1. bare W(110) vs. AlN(0001) with every outermost Al atom capped, NH2:NH3 = 3:1, initial uptake of tetrakis(dimethylamido)hafnium after the inhibitor aniline (100 Pa; a full layer wherever it stays), at 10 Pa precursor: transition-state theory on rev-vdW-DF2//r2SCAN+rVV10 (no better than guessing on published processes) (remark: this method missed its lab check on sticking probabilities; first steps on ideal surfaces, not a film's selectivity; this approach missed its lab check on selectivity; uptake on W(110) is rough) log10(R_W(110)/R_AlN) for uptake at 150 °C 5.1, log10(R_W(110)/R_AlN) for uptake at 250 °C 3.7, log10(R_W(110)/R_AlN) for uptake at 350 °C 2.7